Computed values

## NiO<sub>6</sub>Sr<sub>2</sub>Te in I4/m, no. 87
PBE+U results
net magnetic moment μ: 0.00 Bohr magnetons per atom